First-principles data

orthorhombic ordered In0.5Al0.5Bi (Amm2, orthorhombic) | MACE-MPA-0 (machine-learned potential) | volume: 36.2 Å³/atom
cubic MgAu2Al (Fm-3m, cubic) | PET-OMAD-S (machine-learned potential) | volume: 16.5 Å³/atom